Simulation summary

gaseous Te(vinyl)Cl, name: chloro(vinyl)tellurium / ωB97M-V without VV10//ωB97X-D3(BJ) / molecular dipole moment 1.98 D
gas-phase dissociative electron attachment e⁻ + La(iPrCp)2 → La(iPrCp)⁻ + iPrCp / ωB97M-V//ωB97X-D3(BJ) (remark: not checked against measurements) / 0 K thermochemical threshold energy 3.72 eV
RuCl2(CO)2 on the Al-terminated (100) surface of RuAl / rev-vdW-DF2 (remark: this method missed its lab check) / formation energy (reference states: Ru(s), CH4(g), H2O(g), HCl(g), H2(g)) -0.48 eV
Si0.5Ge0.5(100), with OH on each dimer's Si and H on its Ge, on alternate sides of the row, band of the Si-O stretch of OH bonded to Si (mixed with the bend of OH bonded to Si; motion of the slab's own bonds; the lower in wavenumber of 2 such; 4 modes per cell), 1.2 nm² cell / r2SCAN+rVV10 (remark: one random arrangement of the alloy) / d_avg of the bonds involved in the stretching mode 1.660 angstrom / Cartesian interatomic force constant along the bond 24.2 eV/Å² / participation of the named motion in the band 64 %
OH-terminated amorphous Al2O3 (7.2 OH nm⁻²), reaction O-H* + HfCl4 → O-HfCl3* + HCl at a full inhibitor layer of acetylacetone (enol) (bound by Hacac + OH* → C5H7O2* + H2O; 3.6 per nm²), 1.11 nm² cell, gas at 10 Pa / transition-state theory on HSE06-D3(BJ)//r2SCAN+rVV10 (remark: not checked against measurements; one patch of a glass that a learned potential made; the slab has a lower form; with estimated vibrations) / lg(k/s⁻¹) for the reaction starting from the adsorbed state, 250 °C -9.9
a-InGaZnO4 at a low density of 5.53 g/cm³, Ga atom (bonded to 4 O; 3.93 Å from the defect) at an O vacancy (charge +2; the missing O was bonded to 2 In, 1 Ga and 1 Zn; nearest metals Ga at 2.2 Å, In at 2.3 Å, In at 2.6 Å, Zn at 3.7 Å and Zn at 3.7 Å) / r²SCAN (remark: such values missed their lab check; a learned potential made the glass; includes a lasting rearrangement of the glass) / ⁷¹Ga NMR quadrupolar coupling parameter C_Q 22.9 MHz / asymmetry parameter η of the electric field gradient tensor 0.74
Si(nPr)Cl3 adsorbed on bare Co(0001), coverage 1.19 per nm², intact / rev-vdW-DF2 (remark: the same calculation in r2SCAN+rVV10 missed its lab check; at best metastable, as a reacted form is lower in r2SCAN+rVV10) / binding energy to the surface (negative if bound) -0.67 eV
gaseous AlCl2(NH2) / PBE0-D3(BJ) / coordination bond length Al-Cl, central atom to ligand 2.081 angstrom / coordination bond length Al-N, central atom to ligand 1.746 angstrom / intrinsic atomic orbital charge on the central Al 1.13 e / Q_Bader of the central Al 2.42 e
fragmentation of a free BBr molecule into the B⁻ anion and atomic bromine upon electron capture / ωB97M-V//ωB97X-D3(BJ) (remark: not checked against measurements) / 0 K thermochemical threshold energy 4.05 eV
CH2CH* → CH2* + CH* on Mo(110) / optB88-vdW//rev-vdW-DF2 (remark: the same calculation in rev-vdW-DF2 missed its lab check; the barrier may be far too high, as the path may not begin at the reactant's lowest pose; only an estimate, as no saddle converged) / activation energy from the adsorbed reactant 0.96 eV
monoclinic hafnium oxide (space group P2_1/c), phosphorus replacing hafnium, net spin 1 μB at charge 0 and 0 μB at charge -1 / r²SCAN (remark: one charge is never the lowest (negative U); such values missed their lab check) / Franck–Condon relaxation energy in charge state 0 after a vertical transition from charge state -1 1.13 eV / Huang–Rhys factor for lattice relaxation after the charge-state change -1 → 0, evaluated in charge state 0 24 / energy of the effective phonon mode at charge 0, 1D configuration coordinate for the 0/-1 transition 42 meV / Franck–Condon relaxation energy in charge state -1 after a vertical transition from charge state 0 1.28 eV / Huang–Rhys factor for lattice relaxation after the charge-state change 0 → -1, evaluated in charge state -1 26 / energy of the effective phonon mode at charge -1, 1D configuration coordinate for the 0/-1 transition 43 meV
dmap adsorbed on Al-terminated θ-CuAl2(001), dmap: 1-dimethylamino-2-propoxide / optB88-vdW//rev-vdW-DF2 (remark: the same calculation in rev-vdW-DF2 missed its lab check) / ΔE_f [CH4(g)/H2O(g)/NH3(g)/H2(g) reference] 1.87 eV
TaNi2Te2 (space group Pnma), r2SCAN structure, axes b < a < c / HSE06 (remark: without dispersion, so weakly bound layers or chains may lie too far apart) / mean Fermi velocity v_F 5.41 ×10⁵ m/s
gas-phase dissociative ionization e⁻ + SeMe(NHMe) → SeMe⁺ + NHMe + 2 e⁻ / PBE0-D3(BJ)//ωB97X-D3(BJ) (remark: not checked against measurements) / 0 K thermochemical threshold energy 10.96 eV
amorphous SiO2 with a surface OH density of 4.1 nm⁻², C atom (in C4H11O3Si; bonded to 3 H and C; one of 2 alike) of the adsorbed product of the step O-Si(OEt)3* + H2O → O-Si(OH)(OEt)2* + EtOH (earlier: Si(OEt)4 binds at O-H and loses OEt as EtOH), coverage 0.69 per nm² / HSE06 ΔSCF on r2SCAN+rVV10 geometries (remark: not checked against measurements; one small patch, and a learned potential made the glass; the surface is metastable, as it has a lower form; the product may have lower forms) / core-level C 1s binding-energy shift (relative to C bonded to 3 H and C in gaseous Si(OEt)4) 0.08 eV
Zr2Si (dizirconium silicide) (space group I4/mcm), complex of one Si atom on an Zr site and one Zr vacancy / r2SCAN + transition-state theory with r2SCAN vibrations (remark: this method missed its lab check on diffusion in compounds; its lowest form is Si vacancy plus 2 × Si on Zr's site; a lower path may exist; uses lower magnetic states in which it wasn't relaxed) / log10 of the basal-plane defect diffusion coefficient in cm²/s at 300 °C -21.0